Computed values

Task: estimate the MACE-MPA-0 (machine-learned potential) result for a (101̄0)-oriented surface of GeNb₃Si₂Ti₃ in P6̄2m (d_slab = 5.9 Å).
Answer: surface energy σ 2.38 J m-2